[r²SCAN+rVV10] single Au atom on freestanding 1T-ZrS2 monolayer with one S vacancy in the top S layer, adsorbed from above (remark: the spin state depends on the k-mesh): Hirshfeld-partitioned spin magnetization on Au = 0.01 Bohr magnetons, total magnetic moment = 1 Bohr magnetons